The reaction Mg* + 2 Cl* + 2 Hacac(g) → Mg vacancy + Mg(acac)2(g) + 2 HCl(g) at a top Mg atom (originally bonded to 5 Cl) on MgCl2(10-14) (1.56 nm² cell) was studied in ωB97M-V//r2SCAN+rVV10 (remark: r2SCAN+rVV10 missed its lab check on which materials etch), where its overall reaction energy per atom removed equals 2.18 eV.

Within r2SCAN+rVV10, the etch reaction Ru(s) + 3 HCOOH(g) → Ru(HCOO)3(g) + 1.5 H2(g) of solid ruthenium (space group P63/mmc) is found to have an overall reaction energy per atom removed of 2.31 eV.

The reaction Sn* + 4 F* + Sn(acac)2(g) → Sn vacancy + SnF3(acac)(g) + SnF(acac)(g) at a top Sn atom (originally bonded to 6 F) on (001)-oriented SnF<sub>4</sub> surface (1.65 nm² surface cell) was studied in r2SCAN+rVV10 (remark: this method missed its lab check on which materials etch), where its overall reaction energy per atom removed equals 3.82 eV.

The etch reaction 1/2 Al2O3(s) + 3 H(Me2amd)(g) → Al(Me2amd)3(g) + 1.5 H2O(g) (Me2amd = N,N'-dimethylacetamidinate) of bulk solid phase of Al<sub>2</sub>O<sub>3</sub> (space group R-3c) was studied in HSE06-D3(BJ)//r2SCAN+rVV10 (remark: only r2SCAN+rVV10 has a lab check's verdict), where its overall reaction energy per atom removed equals 1.85 eV.

Within HSE06-D3(BJ)//r2SCAN+rVV10, the reaction Al* + 3 F* + Zn(C2H5)2(g) → AlF2(C2H5)(g) + ZnF(C2H5)(g) at the added Al atom (originally bonded to 5 F) on α-AlF<sub>3</sub>(01-12) with one extra AlF<sub>3</sub> formula unit (1.92 nm² surface cell) (remark: r2SCAN+rVV10 missed its lab check on which materials etch) is found to have an overall reaction energy per atom removed of 3.71 eV.

Within RPBE//r2SCAN+rVV10, the reaction Ga* + 3 F* + HBr(g) → Ga vacancy + GaF2Br(g) + HF(g) at a top Ga atom (originally bonded to 3 F and 2 O) on fluorine-passivated β-Ga<sub>2</sub>O<sub>3</sub>(010) with 11.6 fluorine atoms per nm² (1.37 nm² surface cell) (remark: r2SCAN+rVV10 missed its lab check on which materials etch; the surface is metastable, as it has a lower form) is found to have an overall reaction energy per atom removed of 1.66 eV.

Within ωB97M-V//r2SCAN+rVV10, the etch reaction ScF3(s) + HCOOH(g) → ScF2(HCOO)(g) + HF(g) of bulk solid phase of ScF<sub>3</sub> (space group Pm-3m) (remark: only r2SCAN+rVV10 has a lab check's verdict) is found to have an overall reaction energy per atom removed of 3.41 eV.

The reaction In* + 3 F* + 2 HBr(g) → In vacancy + InFBr2(g) + 2 HF(g) at a top In atom (originally bonded to 6 F) on (01-12)-oriented InF<sub>3</sub> surface (1.17 nm² surface cell) was studied in r2SCAN+rVV10 (remark: this method missed its lab check on which materials etch), where its overall reaction energy per atom removed equals 3.36 eV.

The reaction Zr* + 4 F* + 4 Sn(acac)2(g) → Zr vacancy + Zr(acac)4(g) + 4 SnF(acac)(g) at a top Zr atom (originally bonded to already come out onto the surface, 6.4 Å from its site, and has 6 F) on fluorinated monoclinic ZrO2(-111), with 18.0 F per nm² (in a rebuilt form of the surface, 1.33 nm² cell) was studied in ωB97M-V//r2SCAN+rVV10 (remark: r2SCAN+rVV10 missed its lab check on which materials etch; the surface has many rebuilt forms, and lower ones may exist; the surface is metastable, as it has a lower form), where its overall reaction energy per atom removed equals 1.68 eV.

The etch reaction Ir(s) + Hhfac(g) → Ir(hfac)(g) + 0.5 H2(g) of bulk Ir (space group Fm-3m) was studied in r2SCAN+rVV10, where its overall reaction energy per atom removed equals 5.63 eV.

The etch reaction 1/2 Cu2O(s) + Hhfac(g) → Cu(hfac)(g) + 0.5 H2O(g) of bulk Cu2O (space group Pn-3m) was studied in rev-vdW-DF2//r2SCAN+rVV10 (remark: only r2SCAN+rVV10 has a lab check's verdict), where its overall reaction energy per atom removed equals 1.53 eV.

Within rev-vdW-DF2//r2SCAN+rVV10, the reaction Zn* + 2 F* + 2 NMe3(g) → Zn vacancy + ZnF2(NMe3)2(g) at a top Zn atom (originally bonded to 4 F and 1 O) on (10-10) surface of fluorinated wurtzite-type ZnO, 11.9 F atoms/nm² (1.34 nm² surface cell) (remark: not checked against measurements; the surface is metastable, as it has a lower form) is found to have an overall reaction energy per atom removed of 0.37 eV.

The reaction Y* + 3 F* + Hhfac(g) → Y vacancy + YF2(hfac)(g) + HF(g) at a top Y atom (originally bonded to 3 O and 3 F) on fluorinated bixbyite Y2O3(111), with 3.1 F per nm² (1.94 nm² cell) was studied in rev-vdW-DF2//r2SCAN+rVV10 (remark: r2SCAN+rVV10 missed its lab check on which materials etch), where its overall reaction energy per atom removed equals 7.14 eV.

The reaction In* + 3 F* + 2 HCl(g) → In vacancy + InFCl2(g) + 2 HF(g) at a top In atom (originally bonded to 3 O and 3 F) on fluorinated (111)-oriented slab of bixbyite In<sub>2</sub>O<sub>3</sub> with 3.4 × 10¹⁴ fluorine atoms per cm² (1.78 nm² surface cell) was studied in r2SCAN+rVV10 (remark: this method missed its lab check on which materials etch), where its overall reaction energy per atom removed equals 5.39 eV.

The reaction Co* + 2 Cl* + 2 CO(g) → Co vacancy + CoCl2(CO)2(g) at a top Co atom (originally bonded to 5 Cl) on (10-14)-oriented CoCl<sub>2</sub> surface (1.49 nm² surface cell) was studied in rev-vdW-DF2//r2SCAN+rVV10 (remark: not checked against measurements; another spin state is close in energy), where its overall reaction energy per atom removed equals -0.21 eV.

Within RPBE//r2SCAN+rVV10, the reaction Ni* + 2 Cl* + 2 N2H4(g) → Ni vacancy + NiCl2(N2H4)2(g) at a top Ni atom (originally bonded to 5 Cl) on (10-14)-oriented NiCl<sub>2</sub> surface (1.44 nm² surface cell) (remark: not checked against measurements; another spin state is close in energy) is found to have an overall reaction energy per atom removed of -0.68 eV.

The etch reaction CdF2(s) + HCl(g) → CdFCl(g) + HF(g) of bulk solid phase of CdF<sub>2</sub> (space group Fm-3m) was studied in r2SCAN+rVV10, where its overall reaction energy per atom removed equals 2.47 eV.

Within r2SCAN+rVV10, the reaction Ba* + 2 F* + 2 Sn(acac)2(g) → Ba vacancy + Ba(acac)2(g) + 2 SnF(acac)(g) at a top Ba atom (originally bonded to 7 F) on (111)-oriented BaF<sub>2</sub> surface (1.48 nm² surface cell) (remark: this method missed its lab check on which materials etch) is found to have an overall reaction energy per atom removed of 5.08 eV.

Within rev-vdW-DF2//r2SCAN+rVV10, the reaction Hf* + 4 F* + 2 H(Me2amd)(g) → Hf vacancy + HfF2(Me2amd)2(g) + 2 HF(g) (Me2amd = N,N'-dimethylacetamidinate) at a top Hf atom (originally bonded to 6 F) on (100)-oriented HfF<sub>4</sub> surface (1.52 nm² surface cell) (remark: r2SCAN+rVV10 missed its lab check on which materials etch) is found to have an overall reaction energy per atom removed of 3.40 eV.

Within ωB97M-V//r2SCAN+rVV10, the etch reaction CaF2(s) + 2 CH4(g) → Ca(CH3)2(g) + 2 HF(g) of bulk solid phase of CaF<sub>2</sub> (space group Fm-3m) (remark: only r2SCAN+rVV10 has a lab check's verdict) is found to have an overall reaction energy per atom removed of 10.00 eV.

The reaction La* + 3 F* + SiCl4(g) → La vacancy + LaF2Cl(g) + SiFCl3(g) at a top La atom (originally bonded to 9 F) on (0001)-oriented LaF<sub>3</sub> surface (1.33 nm² surface cell) was studied in RPBE//r2SCAN+rVV10 (remark: r2SCAN+rVV10 missed its lab check on which materials etch), where its overall reaction energy per atom removed equals 2.64 eV.

The reaction Hf* + 4 F* + H2(g) → Hf vacancy + HfHF3(g) + HF(g) at a top Hf atom (originally bonded to 6 F) on non-crystalline HfF<sub>4</sub> (1.39 nm² surface cell) was studied in HSE06-D3(BJ)//r2SCAN+rVV10 (remark: r2SCAN+rVV10 missed its lab check on which materials etch; one site of one small amorphous model), where its overall reaction energy per atom removed equals 4.68 eV.

Within r2SCAN+rVV10, the etch reaction Rh(s) + 2 HCOOH(g) → Rh(HCOO)2(g) + H2(g) of bulk Rh (space group Fm-3m) is found to have an overall reaction energy per atom removed of 2.99 eV.

The etch reaction LiF(s) + CO(g) → LiF(CO)(g) of bulk solid phase of LiF (space group Fm-3m) was studied in RPBE//r2SCAN+rVV10 (remark: only r2SCAN+rVV10 has a lab check's verdict), where its overall reaction energy per atom removed equals 2.04 eV.